Relaxed structures from a DFT study of interstitial Cu near the interface of amorphous HfO2 on amorphous InGaZn4O7

They can include metastable forms and reference structures, such as a clean host or a free molecule. Learned potentials proposed many of the starting structures, and made any amorphous part.

A periodic cell (CuGa11Hf40In11O157Zn44, charge +4, net moment 1 μB), relaxed in r2SCAN:
264
Lattice="11 0 0 0 11 0 0 0 26.5684" pbc="T T T"
O 4.59 8.413 0.169
Cu 6.381 7.282 0.299
O 10.655 6.888 0.634
O 2.844 6.512 0.691
In 1.519 2.505 0.83
O 6.854 8.941 0.917
O 9.751 9.496 0.902
Zn 8.865 5.85 1.14
Zn 0.184 10.802 1.057
O 6.057 5.567 1.229
O 1.915 9.966 1.411
Zn 5.891 1.792 1.47
O 1.245 4.456 1.488
Zn 2.904 8.374 1.527
O 5.226 10.93 1.518
In 8.022 10.538 1.609
O 10.86 1.609 1.981
Zn 4.313 6.002 2
Zn 3.364 0.066 2.144
O 7.787 1.5 2.268
Zn 10.096 8.075 2.296
O 8.849 4.252 2.38
O 2.655 1.867 2.472
O 5.372 3.349 2.515
O 8.488 7.031 2.636
Zn 5.606 9.116 2.6
Ga 9.292 2.454 2.651
Zn 6.836 4.519 2.749
O 4.267 7.8 2.893
Zn 1.451 5.205 3.222
O 3.434 5.437 3.643
O 7.106 9.98 3.583
Zn 0.97 1.911 3.682
O 0.14 6.566 3.673
In 3.729 3.24 3.757
O 10.239 9.241 3.965
O 4.024 10.605 3.989
In 9.051 5.835 4.224
Zn 5.81 0.273 4.38
O 9.915 2.015 4.424
O 1.715 3.559 4.441
O 2.208 8.418 4.542
O 7.154 4.894 4.624
Zn 10.18 0.07 4.717
Ga 3.6 7.06 4.673
Ga 0.431 8.014 4.784
Zn 8.231 8.976 4.813
O 5.069 2.111 4.991
O 1.271 0.373 5.061
Ga 2.752 10.093 5.151
Zn 6.404 3.396 5.521
O 8.258 7.287 5.704
O 5.072 7.431 5.716
Zn 1.061 4.758 5.918
O 10.051 5.035 5.885
Zn 9.575 3.132 6.103
O 8.917 10.462 6.093
O 2.417 6.161 6.237
Zn 6.522 6.188 6.154
O 6.041 10.892 6.364
Ga 1.208 1.44 6.617
O 0.102 7.977 6.58
O 7.793 2.479 6.735
Zn 4.704 1.361 6.752
Zn 5.355 9.03 6.774
O 0.471 3.077 6.907
O 5.356 4.544 6.865
O 3.313 9.553 6.861
Ga 7.705 0.577 6.951
O 2.874 1.191 7.356
In 9.456 6.651 7.382
Zn 10.295 9.629 7.399
Zn 3.716 5.346 7.493
Zn 1.991 7.716 7.563
O 0.075 0.411 7.655
O 7.596 5.612 7.988
O 6.348 8.401 8.38
Ga 2.671 10.527 8.426
O 5.234 2.072 8.499
In 6.573 3.728 8.451
O 7.713 0.332 8.749
Zn 0.639 3.937 8.721
O 10.687 5.621 8.74
O 9.412 8.46 8.734
O 3.478 6.966 8.837
O 1.418 9.191 8.776
O 2.61 4.206 8.882
Zn 3.327 2.418 9.196
Ga 0.221 0.985 9.411
Zn 4.628 8.414 9.471
Zn 5.754 0.59 9.611
O 4.187 10.309 9.573
In 6.722 6.531 9.664
O 2.035 0.846 9.785
O 10.661 2.653 9.803
In 7.729 9.406 9.798
O 5.332 4.949 10.04
In 10.96 8.986 10.312
Zn 8.271 1.409 10.427
O 7.354 3.169 10.421
In 3.274 5.585 10.444
O 10.113 10.92 10.366
Ga 10.294 5.955 10.481
O 8.436 6.167 10.889
O 6.005 8.085 10.906
O 0.572 7.15 11.043
O 6.903 0.027 11.081
O 4.057 2.12 11.062
Zn 5.567 3.397 11.377
In 3.279 0.024 11.459
O 8.949 8.904 11.494
Zn 8.422 4.311 11.64
O 10.423 4.584 11.728
Zn 10.759 2.654 11.761
O 1.582 9.82 11.906
O 2.291 4.649 12.082
O 3.711 6.934 12.118
Zn 2.049 7.976 12.184
Zn 9.444 10.662 12.238
O 9.087 1.623 12.286
Zn 2.689 2.746 12.311
Zn 8.314 7.431 12.557
Ga 5.143 8.014 12.638
O 4.68 9.872 12.636
O 1.031 1.826 12.933
Zn 6.439 10.796 12.927
Zn 0.543 5.457 13.097
O 5.15 4.039 13.187
O 6.559 7.058 13.417
O 3.642 0.911 13.5
O 8.192 4.119 13.565
Zn 3.518 5.172 13.575
Zn 1.052 10.844 13.684
O 6.543 1.63 13.77
O 1.378 7.121 13.777
Ga 8.281 2.289 13.857
Zn 6.509 5.126 13.945
O 9.553 6.659 13.882
O 10.212 9.975 13.871
O 2.992 3.066 14.316
Zn 10.735 8.127 14.331
O 7.161 9.595 14.28
O 10.939 4.245 14.639
Hf 4.868 2.275 14.721
O 4.519 8.2 14.676
Zn 4.099 10.225 14.674
O 2.194 9.701 14.879
Hf 1.13 2.653 14.967
O 9.319 1.528 15.174
Hf 9.286 5.246 15.336
O 3.094 5.705 15.409
Hf 2.564 7.679 15.414
Hf 8.749 10.332 15.363
Hf 6.529 7.834 15.519
O 0.964 0.828 15.584
O 7.267 5.888 15.616
O 4.779 0.658 15.983
O 5.109 3.751 16.058
O 8.468 8.34 16.104
O 8.192 3.756 16.235
O 0.644 7.925 16.158
O 7.536 0.461 16.546
O 10.242 9.986 16.625
O 1.875 3.274 16.766
Hf 1.307 10.242 16.855
O 5.357 6.541 17.001
O 5.863 9.083 16.996
Hf 3.385 4.628 17.136
O 9.809 6.007 17.135
Hf 8.738 2.061 17.212
O 2.907 8.744 17.175
Hf 6.604 4.71 17.376
Hf 10.082 8.017 17.451
Hf 5.851 0.042 17.663
O 1.948 0.658 18.073
O 10.268 3.493 18.055
Hf 4.47 7.906 18.177
O 10.146 1.01 18.301
O 7.247 2.841 18.332
O 2.952 6.213 18.329
Hf 0.916 2.266 18.498
O 4.888 4.251 18.507
O 0.331 9.351 18.641
O 7.678 5.819 18.758
O 8.741 8.631 18.924
O 7.481 0.237 19.015
O 4.744 9.841 18.979
O 5.089 1.454 19.21
O 2.316 3.768 19.197
Hf 9.571 5.073 19.17
O 0.277 6.801 19.354
Hf 9.354 10.575 19.553
O 5.587 7.348 19.847
Hf 4.178 3.184 20.071
Hf 1.844 5.639 20.073
Hf 7.637 7.599 20.238
Hf 7.198 1.944 20.295
O 8.646 3.589 20.384
Hf 1.042 8.727 20.371
O 0.623 1.942 20.505
O 2.391 10.254 20.591
Hf 4.352 10.924 20.565
O 10.94 4.623 20.739
O 2.718 7.517 20.671
O 8.965 1.07 20.858
O 8.961 6.343 20.934
O 10.864 10.296 21.046
O 5.889 3.378 21.104
O 3.329 1.626 21.181
O 3.548 4.942 21.223
O 8.35 9.456 21.329
O 6.157 0.47 21.441
Hf 10.01 2.681 21.55
Hf 4.644 7.334 21.676
Hf 1.581 0.68 21.834
O 4.713 9.375 21.902
O 6.706 7.894 22.134
O 10.894 7.93 22.094
Hf 10.213 5.815 22.421
O 1.365 5.885 22.364
O 7.842 2.481 22.701
Hf 6.634 9.967 22.671
O 5.697 5.844 22.778
Hf 9.903 9.847 22.841
O 1.687 3.14 22.915
O 10.825 1.061 22.968
Hf 6.508 3.986 22.957
O 1.553 9.68 23.026
Hf 2.888 4.579 23.139
O 10.286 3.874 23.201
O 8.273 5.432 23.44
O 3.511 7.233 23.385
Hf 1.476 7.68 23.464
O 4.597 3.424 23.64
O 8.287 10.828 23.573
O 2.396 0.909 23.783
O 8.781 8.207 23.893
Hf 7.085 7.004 23.991
O 5.724 0.563 24.263
Hf 0.498 2.412 24.489
O 6.114 8.857 24.51
Hf 7.751 1.454 24.634
O 10.964 6.72 24.578
Hf 4.044 1.809 24.826
O 10.769 9.602 24.788
Zn 9.099 4.074 24.852
O 2.451 5.561 24.909
O 7.127 3.537 24.982
Hf 1.828 10.396 25.022
O 9.521 2.06 25.128
O 2.163 8.377 25.312
O 5.631 6.177 25.377
O 2.373 2.87 25.54
Hf 3.775 7.088 25.451
O 10.94 4.071 25.749
Hf 9.798 8.09 25.662
O 3.675 10.922 25.778
O 0.814 0.856 26.04
Hf 5.591 10.191 26.033
O 8.125 6.795 26.072
O 7.316 0.315 26.312
Zn 5.834 4.258 26.272
O 5.042 2.5 26.412
Hf 1.021 5.604 26.413

A periodic cell (CuGa11Hf40In11O157Zn44, charge +4, net moment 1 μB), relaxed in r2SCAN:
264
Lattice="11 0 0 0 11 0 0 0 26.5684" pbc="T T T"
O 4.564 8.724 0.284
O 0.089 7.153 0.57
O 6.957 9.07 0.615
O 3.046 6.506 0.706
O 9.739 9.48 0.842
In 1.406 2.457 0.899
Zn 7.558 6.954 1.033
Zn 0.214 10.72 1.084
Zn 5.07 2.061 1.334
O 6.228 5.589 1.3
O 1.347 4.447 1.485
Zn 2.748 8.271 1.501
In 8.056 10.613 1.451
O 1.858 9.886 1.684
O 5.221 0.248 1.771
Cu 5.652 8.68 1.76
O 10.772 1.488 2.091
Zn 4.412 5.829 2.069
Zn 10.232 7.874 2.169
Zn 3.335 10.936 2.293
O 2.625 1.791 2.527
O 5.026 3.61 2.456
Zn 6.815 4.321 2.683
O 8.505 7.115 2.714
O 4.367 7.831 2.716
O 8.738 3.899 2.757
O 7.872 0.929 3.005
Ga 9.243 2.186 3.009
Zn 1.373 5.127 3.229
O 6.689 9.34 3.291
Zn 5.898 0.424 3.734
Zn 0.969 1.742 3.742
O 3.322 5.487 3.737
O 0.037 6.411 3.733
In 3.616 3.234 3.875
O 10.203 9.091 3.891
In 8.969 5.577 4.144
O 4.01 10.406 4.16
Zn 8.205 8.524 4.296
Zn 5.107 8.764 4.285
O 1.622 3.485 4.477
O 6.959 4.86 4.594
O 2.145 8.222 4.632
O 10.055 1.821 4.676
Zn 10.077 10.859 4.738
Ga 0.315 7.888 4.809
O 5.059 2.017 4.86
O 1.226 0.189 5.092
Ga 3.277 6.746 5.087
Ga 2.637 9.939 5.261
Zn 6.354 3.31 5.498
O 8.188 7.121 5.64
O 4.936 7.41 5.673
O 9.933 4.875 5.917
Zn 0.899 4.585 5.966
O 8.798 10.271 6.045
Zn 6.472 6.092 6.136
Zn 9.513 2.973 6.245
O 5.966 10.735 6.233
O 2.269 5.949 6.458
Zn 4.652 1.157 6.592
Ga 1.119 1.291 6.63
O 0.019 7.871 6.612
O 7.693 2.349 6.717
O 5.264 4.502 6.847
Ga 7.595 0.402 6.867
O 3.255 9.399 6.937
O 0.429 2.938 7.007
Zn 5.272 9.027 6.968
O 2.828 1.046 7.295
In 9.367 6.534 7.351
Zn 10.085 9.523 7.383
O -0.001 0.259 7.669
Zn 3.666 5.155 7.688
Zn 1.762 7.517 7.797
O 7.541 5.492 7.989
O 5.162 1.956 8.383
In 6.51 3.606 8.413
O 6.263 8.249 8.408
Ga 2.608 10.413 8.455
O 7.618 0.194 8.687
O 10.716 5.604 8.72
Zn 0.592 3.861 8.79
O 9.316 8.343 8.764
O 3.389 6.861 8.903
O 1.361 9.09 8.873
O 2.555 4.088 8.986
Zn 3.301 2.29 9.147
Ga 0.162 0.902 9.402
Zn 5.717 0.519 9.554
Zn 4.549 8.299 9.573
O 4.148 10.215 9.58
In 6.687 6.426 9.676
O 1.985 0.774 9.752
O 10.575 2.562 9.805
In 7.647 9.319 9.83
O 5.28 4.858 10.011
Zn 8.255 1.326 10.395
O 7.321 3.086 10.383
In 10.863 8.934 10.354
O 10.021 10.876 10.362
In 3.25 5.505 10.53
Ga 10.264 5.912 10.464
O 8.409 6.1 10.882
O 6.004 8.015 10.924
O 4.033 2.055 11.029
O 0.515 7.106 11.085
O 6.862 10.993 11.057
Zn 5.557 3.314 11.376
O 8.906 8.862 11.517
In 3.261 10.981 11.463
Zn 8.407 4.228 11.615
O 10.415 4.53 11.694
Zn 10.73 2.597 11.767
O 1.548 9.807 11.91
O 2.265 4.613 12.14
O 3.693 6.949 12.09
Zn 2.022 7.966 12.196
O 9.051 1.59 12.291
Zn 2.692 2.701 12.307
Zn 9.388 10.631 12.259
Zn 8.3 7.37 12.569
O 4.676 9.855 12.63
Ga 5.128 7.997 12.674
O 1.03 1.802 12.92
Zn 6.425 10.798 12.923
Zn 0.494 5.47 13.086
O 5.145 4.025 13.16
O 6.549 7.035 13.433
O 3.666 0.905 13.488
O 8.184 4.106 13.543
Zn 3.5 5.112 13.622
Zn 1.044 10.824 13.686
O 6.544 1.63 13.76
O 1.386 7.114 13.8
Ga 8.288 2.284 13.879
O 9.583 6.637 13.864
O 10.209 9.96 13.867
Zn 6.508 5.1 13.958
O 2.996 3.041 14.313
O 7.175 9.599 14.26
Zn 10.74 8.119 14.35
O 10.935 4.239 14.622
Hf 4.88 2.278 14.725
O 4.527 8.2 14.675
Zn 4.104 10.226 14.691
O 2.206 9.693 14.871
Hf 1.121 2.647 14.953
O 9.367 1.544 15.174
Hf 9.306 5.246 15.352
O 3.116 5.712 15.411
Hf 2.572 7.684 15.442
Hf 8.758 10.337 15.357
Hf 6.543 7.841 15.528
O 0.987 0.819 15.556
O 7.296 5.894 15.611
O 4.775 0.676 15.986
O 5.135 3.774 16.037
O 8.489 8.35 16.095
O 8.215 3.752 16.218
O 0.663 7.952 16.176
O 7.531 0.512 16.481
O 10.253 10.01 16.62
O 1.877 3.291 16.736
Hf 1.331 10.279 16.862
O 5.409 6.603 16.999
O 5.881 9.134 16.971
Hf 3.406 4.629 17.131
O 9.843 6.04 17.126
Hf 8.752 2.065 17.227
O 2.933 8.803 17.179
Hf 6.645 4.757 17.383
Hf 10.105 8.055 17.465
Hf 5.881 0.091 17.646
O 1.983 0.713 18.047
O 10.296 3.536 18.054
Hf 4.498 7.958 18.184
O 10.218 1.058 18.271
O 7.295 2.932 18.34
O 2.982 6.261 18.25
Hf 0.956 2.326 18.483
O 4.928 4.304 18.486
O 0.331 9.434 18.652
O 7.726 5.873 18.752
O 7.579 0.37 18.936
O 8.754 8.713 18.902
O 4.809 9.896 18.974
O 2.376 3.836 19.146
O 5.123 1.52 19.177
Hf 9.62 5.128 19.166
O 0.342 6.898 19.319
Hf 9.427 10.636 19.541
O 5.666 7.421 19.819
Hf 1.914 5.723 20.026
Hf 4.231 3.259 20.072
Hf 7.698 7.668 20.239
Hf 7.268 2.033 20.282
O 8.7 3.687 20.385
Hf 1.115 8.795 20.354
Hf 4.399 0.01 20.536
O 0.697 2.04 20.504
O 2.837 7.621 20.54
O 2.444 10.342 20.518
O 0.025 4.707 20.717
O 9.04 1.158 20.824
O 9.069 6.444 20.901
O 10.941 10.385 21.049
O 5.953 3.458 21.073
O 3.627 5.053 21.129
O 3.38 1.703 21.194
O 8.412 9.567 21.291
O 6.226 0.557 21.387
Hf 10.07 2.769 21.545
Hf 4.729 7.456 21.646
Hf 1.628 0.728 21.801
O 4.77 9.492 21.886
O 6.775 8.013 22.12
O 10.998 8.057 22.087
O 1.473 6.051 22.296
Hf 10.323 5.925 22.402
Hf 6.703 10.069 22.62
O 7.92 2.579 22.654
O 5.763 5.947 22.662
Hf 9.928 9.935 22.83
O 10.898 1.196 22.939
Hf 6.616 4.141 22.9
O 1.776 9.783 22.986
O 1.869 3.408 23.073
Hf 3.083 4.855 23.105
O 10.373 3.98 23.182
O 8.336 5.564 23.37
O 3.594 7.274 23.363
Hf 1.573 7.808 23.484
O 4.698 3.581 23.577
O 8.321 10.94 23.575
O 2.374 1.074 23.775
O 8.863 8.361 23.83
Hf 7.179 7.131 24.045
O 5.748 0.739 24.232
Hf 0.584 2.557 24.469
O 0.066 6.756 24.506
O 6.078 9.012 24.453
Hf 7.828 1.632 24.586
Hf 4.019 2.028 24.733
O 10.934 9.62 24.685
O 7.236 3.685 24.921
Zn 9.184 4.261 24.873
O 2.597 5.698 24.939
Hf 1.914 10.51 24.984
O 9.601 2.16 25.101
O 5.689 6.279 25.272
O 2.354 8.528 25.309
Hf 3.96 7.201 25.502
Hf 9.934 8.106 25.628
O 2.352 2.905 25.665
O 10.986 4.177 25.738
O 3.735 0.139 25.794
O 8.318 6.915 25.861
Hf 5.651 10.383 25.879
O 0.835 0.833 26.11
O 5.023 2.856 26.241
Zn 5.997 4.534 26.195
O 7.29 0.584 26.332
Hf 1.164 5.62 26.408

A periodic cell (CuGa11Hf40In11O157Zn44, charge +3), relaxed in r2SCAN:
264
Lattice="11 0 0 0 11 0 0 0 26.5684" pbc="T T T"
O 7.633 8.479 0.114
O 4.594 8.592 0.053
O 3.103 6.482 0.461
O 10.829 6.982 0.693
In 1.528 2.683 0.774
Cu 6.995 6.891 0.803
Zn 9.38 5.461 0.988
Zn 0.142 10.908 1.047
O 9.779 9.57 1.091
O 1.92 10.026 1.129
Zn 2.934 8.395 1.178
Zn 6.017 1.686 1.35
O 1.382 4.636 1.434
O 6.144 5.392 1.43
In 7.866 10.342 1.537
O 5.436 10.734 1.461
Zn 3.431 0.111 1.809
Zn 4.333 6.02 1.914
O 10.943 1.675 1.981
O 8.389 6.852 2.218
O 7.854 1.344 2.274
O 2.706 1.858 2.339
Zn 10.095 8.028 2.297
O 8.985 4.142 2.435
O 5.505 3.058 2.61
Ga 9.332 2.312 2.692
Zn 6.934 4.256 2.783
O 4.106 7.767 2.807
Zn 5.292 9.191 2.858
Zn 1.457 5.203 3.217
O 7.031 9.83 3.524
Zn 1.056 1.841 3.635
O 3.479 5.378 3.583
O 0.033 6.545 3.626
In 3.762 3.196 3.679
O 4.038 10.566 3.836
O 10.195 9.165 3.99
In 9.004 5.773 4.127
Zn 5.821 0.342 4.332
O 1.728 3.525 4.367
O 9.938 1.912 4.455
O 7.178 4.806 4.624
Ga 3.567 6.997 4.626
O 2.172 8.379 4.556
Zn 10.198 10.995 4.732
Ga 0.4 7.962 4.792
Zn 8.19 8.984 4.851
O 1.315 0.342 5.025
O 4.997 2.066 5.038
Ga 2.786 10.062 5.07
Zn 6.363 3.334 5.534
O 8.26 7.219 5.578
O 5.084 7.422 5.591
O 10.047 4.991 5.811
Zn 1.058 4.69 5.874
Zn 9.571 3.094 6.079
Zn 6.5 6.145 6.102
O 8.917 10.398 6.105
O 2.415 6.104 6.181
O 6.078 10.852 6.277
Ga 1.208 1.399 6.6
O 0.088 7.896 6.583
O 7.794 2.435 6.716
Zn 5.352 8.991 6.729
Zn 4.692 1.25 6.772
O 5.359 4.535 6.841
O 3.38 9.612 6.79
O 0.478 3.045 6.873
Ga 7.71 0.536 6.953
In 9.452 6.588 7.329
O 2.856 1.182 7.377
Zn 10.33 9.582 7.441
Zn 3.703 5.29 7.478
O 0.047 0.403 7.633
Zn 1.939 7.616 7.587
O 7.613 5.566 7.917
O 6.35 8.352 8.3
In 6.571 3.683 8.433
Ga 2.686 10.492 8.418
O 5.253 2.022 8.469
O 7.699 0.288 8.745
Zn 0.654 3.9 8.699
O 10.702 5.583 8.7
O 9.403 8.4 8.721
O 1.387 9.175 8.696
O 2.621 4.171 8.846
O 3.457 6.927 8.8
Zn 3.321 2.375 9.194
Ga 0.238 0.956 9.407
Zn 4.65 8.365 9.426
In 6.767 6.48 9.604
O 4.194 10.256 9.555
Zn 5.732 0.583 9.666
O 2.043 0.784 9.79
O 10.706 2.63 9.808
In 7.726 9.367 9.79
O 5.349 4.919 9.977
In 10.981 8.973 10.334
O 10.107 10.895 10.34
Zn 8.273 1.38 10.432
O 7.38 3.153 10.397
In 3.282 5.532 10.433
Ga 10.322 5.928 10.45
O 6.071 8.025 10.825
O 8.464 6.135 10.853
O 4.1 2.094 11.003
O 0.622 7.117 10.98
O 6.919 10.998 11.093
Zn 5.584 3.378 11.352
O 8.973 8.877 11.484
In 3.322 10.989 11.509
Zn 8.445 4.291 11.645
O 10.447 4.577 11.72
Zn 10.808 2.648 11.774
O 1.579 9.794 11.879
O 2.314 4.584 12.06
O 3.735 6.907 12.057
Zn 2.087 7.962 12.163
Zn 9.433 10.648 12.232
O 9.11 1.622 12.277
Zn 2.777 2.663 12.411
Zn 8.323 7.401 12.544
Ga 5.187 7.964 12.558
O 4.714 9.75 12.559
Zn 6.386 10.784 12.944
O 1.036 1.838 12.996
O 5.16 4.02 13.144
Zn 0.572 5.452 13.092
O 3.73 0.961 13.432
O 6.562 7.038 13.4
O 8.201 4.117 13.567
Zn 3.511 5.133 13.577
Zn 1.038 10.899 13.709
O 6.564 1.618 13.775
O 1.389 7.135 13.752
Ga 8.293 2.282 13.854
O 9.565 6.672 13.874
O 10.216 9.994 13.87
Zn 6.495 5.095 13.97
Zn 10.75 8.142 14.327
O 7.165 9.599 14.294
O 2.981 3.222 14.424
Zn 4.083 10.276 14.588
Hf 4.833 2.231 14.671
O 10.953 4.287 14.66
O 4.53 8.236 14.717
O 2.18 9.75 14.869
Hf 1.166 2.716 15.018
O 9.312 1.527 15.186
Hf 9.291 5.277 15.349
O 3.135 5.785 15.385
Hf 2.578 7.737 15.398
Hf 8.751 10.336 15.377
Hf 6.506 7.854 15.53
O 7.268 5.907 15.61
O 0.998 0.888 15.653
O 4.784 0.687 16.015
O 5.155 3.781 16.007
O 8.477 8.352 16.115
O 0.645 7.933 16.152
O 8.222 3.777 16.25
O 7.557 0.449 16.587
O 10.271 10.007 16.622
O 1.876 3.323 16.857
Hf 1.323 10.279 16.882
Hf 3.425 4.649 17.042
O 5.361 6.553 17.018
O 5.89 9.082 17.052
Hf 8.753 2.067 17.224
O 9.811 6.031 17.155
O 2.896 8.762 17.178
Hf 6.6 4.705 17.359
Hf 10.089 8.051 17.458
Hf 5.846 0.052 17.675
O 1.955 0.667 18.148
O 10.28 3.493 18.072
Hf 4.45 7.915 18.203
O 10.133 1.012 18.345
O 7.258 2.851 18.338
O 2.961 6.189 18.294
O 4.871 4.242 18.472
Hf 0.924 2.282 18.558
O 0.345 9.378 18.674
O 7.669 5.817 18.764
O 8.748 8.66 18.93
O 4.664 9.895 18.961
O 7.461 0.255 19.067
O 5.096 1.494 19.248
Hf 9.566 5.078 19.17
O 2.295 3.761 19.334
O 0.308 6.819 19.374
Hf 9.337 10.598 19.615
O 5.565 7.344 19.852
Hf 1.881 5.692 20.043
Hf 4.184 3.211 20.068
Hf 7.62 7.576 20.209
Hf 7.19 1.976 20.321
O 8.657 3.601 20.401
Hf 1.04 8.758 20.405
O 0.584 1.934 20.555
O 2.755 7.56 20.583
Hf 4.342 10.963 20.58
O 10.928 4.633 20.771
O 2.386 10.265 20.782
O 8.949 1.111 20.912
O 9.03 6.389 20.855
O 5.911 3.502 21.075
O 10.823 10.299 21.12
O 3.314 1.673 21.202
O 3.615 5.034 21.279
O 8.295 9.423 21.33
O 6.149 0.507 21.478
Hf 10.014 2.721 21.593
Hf 4.648 7.313 21.727
O 4.849 9.353 21.744
Hf 1.569 0.745 21.946
O 6.724 7.679 22.135
O 10.894 7.941 22.138
O 1.39 5.924 22.332
Hf 10.234 5.859 22.361
Hf 6.69 9.896 22.565
O 7.747 2.513 22.719
O 1.556 3.079 22.882
Hf 6.472 4.064 22.959
Hf 9.984 9.843 22.993
O 10.772 1.115 23.066
Hf 2.835 4.505 23.114
O 8.038 5.46 23.152
O 1.276 9.759 23.21
O 10.191 3.986 23.277
O 3.475 7.763 23.302
O 5.342 5.997 23.407
O 4.537 3.388 23.546
Hf 1.474 7.695 23.539
O 8.281 10.833 23.584
O 2.498 0.821 23.832
O 8.787 8.215 23.967
Hf 7.17 7.001 24.149
O 5.694 0.625 24.274
O 5.956 8.819 24.349
Hf 0.388 2.527 24.55
Hf 7.73 1.497 24.58
O 0.027 6.747 24.644
O 2.584 5.773 24.684
Hf 4.038 1.859 24.831
O 7.012 3.577 24.939
Zn 9.014 4.314 24.926
O 10.677 9.633 25.044
O 9.415 2.269 25.211
Hf 4.104 7.235 25.211
Hf 1.803 10.41 25.183
O 2.382 3.015 25.428
O 2.202 8.377 25.393
O 8.626 6.088 25.801
O 5.961 6.41 25.825
O 3.693 0.061 25.919
O 0.062 4.169 25.862
Hf 9.666 8.107 25.855
Hf 5.581 10.203 25.868
O 0.794 1.003 26.041
O 7.304 0.299 26.284
Zn 5.876 4.279 26.339
Hf 1.214 5.791 26.281
O 5.017 2.549 26.465
